Simulation summary

Within r²SCAN+rVV10, NiTi2Te5 (space group C2/m) is found to have a maximum atomic magnetic moment μ_max of 0.58 μ_B, a saturation magnetic polarisation J_s of 0.00 T, a magnitude of the spin polarization at the Fermi level of 0.00 % and a ferromagnetic stabilization energy relative to the lowest competing magnetic order of -9 meV per magnetic atom.

Cs3RbCaCr3I12 (space group R-3) was studied in r²SCAN+rVV10, where its crystallographic density D_x equals 4.66 g/cc, its energy relative to competing phases equals 34 meV/atom and its atomization energy per atom equals 2.95 eV atom⁻¹.

Within r²SCAN+rVV10, the (001) facet of ScSbS3 (space group P2_1/m) is found to have an ionisation energy of 5.78 eV.

PbTa2S7 (space group P2_1/m) was studied in r²SCAN+rVV10, where its ΔH_f equals -0.84 eV atom⁻¹.

Within DFT (r2SCAN), EuNb2V2 (space group P2_1/c) is found to have a magnetic moment of 0.00 Bohr magnetons per atom.

Within DFT (r2SCAN), Nb3Ge5 (space group P-42_1m) is found to have a ΔH_f of -0.31 eV atom⁻¹.

As6F6 (space group R-3m) was studied in r²SCAN+rVV10, where its magnetic moment equals 0.00 Bohr magnetons per atom.

NiPdO3 (space group C2/m) was studied in r²SCAN+U, where its maximum atomic magnetic moment μ_max equals 1.68 μ_B, its saturation magnetic polarisation J_s equals 0.00 T and its ferromagnetic stabilization energy relative to the lowest competing magnetic order equals -18.8 meV per magnetic atom.

Within DFT (r2SCAN), GeIrO4 (space group P2/c) is found to have an average volume per atom of 9.9 Å³ per atom.

Cu2MnTiO6 (space group P1) was studied in r²SCAN+U, where its ΔH_f equals -1.77 eV atom⁻¹.

CaFe2(CO3)4 (space group R-3) was studied in r²SCAN+U, where its magnetic moment equals 0.00 Bohr magnetons per atom.

Ag2InGe (space group Cmcm) was studied in DFT (r2SCAN), where its crystallographic density D_x equals 8.19 g/cc, its energy relative to competing phases equals 39 meV/atom, its atomization energy per atom equals 3.01 eV atom⁻¹ and its N(E_F) equals 0.23 per eV per atom.

Within DFT (r2SCAN), BaCaSn (space group Pnma) is found to have a ΔH_f of -0.82 eV atom⁻¹.

Within DFT (r2SCAN), HfMnSn2 (space group Cm) (remark: the magnetic order is undecided) is found to have a maximum atomic magnetic moment μ_max of 3.81 μ_B, a saturation magnetic polarisation J_s of 0.48 T, a magnitude of the spin polarization at the Fermi level of 15 % and a ferromagnetic stabilization energy relative to the lowest competing magnetic order of 0.0 meV per magnetic atom.

Within DFT (r2SCAN), ZnMn3O4 (space group I-42m) is found to have a magnetisation μ₀M with spins free to rotate of 0.00 T and a stabilization energy of the lowest collinear or noncollinear state relative to the ferromagnet of 218 meV per magnetic atom.

Within DFT (r2SCAN), the (201) surface of Ti2ON2 (space group C2/m) is found to have a γ_surf of 1.01 J m-2.